With LAK on r2SCAN geometries, we obtain for an In atom (bonded to 5 O and 1 H; to 6 O without the defect; 2.44 Å from the defect) at an O vacancy holding one H (charge +1; as H on metal; the missing O was bonded to 4 In; nearest metals In at 2.0 Å, In at 2.4 Å, In at 2.5 Å, In at 2.6 Å and In at 3.2 Å) in amorphous In-Ga oxide (In:Ga = 3:1) (remark: such values missed their lab check, which had only other elements; a learned potential made the glass) a QCC C_Q for In-115 of 116 MHz.
With transition-state theory on optB88-vdW//r2SCAN+rVV10, we obtain for the reaction N-H* + LaCp3 → N-La(C5H5)2* + CpH (LaCp3 = tris(cyclopentadienyl)lanthanum) on amorphous Si3N4 with 4.3 NH2 and 4.3 NH per nm² (1.16 nm² cell, gas at 10 Pa) (remark: not checked against measurements; its edge-sharing tetrahedra may be unusually reactive; one patch of a glass that a learned potential made; the slab has a lower form) an Arrhenius activation energy for product desorption into the gas phase at 250 °C of 0.54 eV and a log10(k_des/s⁻¹) of the gaseous product at 250 °C of 11.4.